DFT results

CSi (space group P6₃/mmc, no. 194) by SCAN (remark: doubtful: it includes the strain energy of another functional's geometry) -> ΔE relative to R3m 846.5 meV/atom